Calculated properties

DFT-r2SCAN run on ordered Cd₀.₄Hg₀.₄Zn₀.₂Te (100) (I4̄m2, no. 119), 6.8 Å thick film finished: conduction band minimum below the vacuum level = 3.89 eV
DFT-PBEsol run on CuZn₂P₂O₈ (001) (P1̄, no. 2), 6.1 Å thick film finished: conduction band minimum below the vacuum level = 6.49 eV
BEEF-vdW run on AgZnInSe₃ (010) (Cm, no. 8), 4.1 Å thick film finished: conduction band minimum below the vacuum level = 4.19 eV
DFT (LDA) run on Sn2PtS5Se, sheet (remark: doubtful) finished: conduction band minimum below the vacuum level = 4.99 eV
DFT-r2SCAN run on ScOBr, sheet finished: conduction band minimum below the vacuum level = 3.90 eV
TASK run on RbMgIrCl₆ (112̄0) (P312, no. 149), 9.4 Å thick film finished: conduction band minimum below the vacuum level = 4.84 eV
r²SCAN+D4 run on Ba₂AuN₂ (010) (C2/c, no. 15), 8.5 Å thick film finished: conduction band minimum below the vacuum level = 1.76 eV
DFT-HSE06 run on FeTeO3F (P21/c), (001) surface, 12.3 Å film (remark: not the ground state) finished: conduction band minimum below the vacuum level = 4.12 eV
DFT-PBEsol run on Ag2GeO3 (Cmc21), (100) surface, 14.5 Å film finished: conduction band minimum below the vacuum level = 5.34 eV
DFT-HSE06 run on ScInAlN3 (C2/c), (010) surface, 14.0 Å film finished: conduction band minimum below the vacuum level = 4.39 eV
DFT-PBEsol run on PbSnTe₂ (112̄0) (R3̄m, no. 166), 9.0 Å thick film finished: conduction band minimum below the vacuum level = 3.98 eV
MS1 run on Na4GaI5 (C2/m), (100) surface, 6.6 Å film finished: conduction band minimum below the vacuum level = 2.23 eV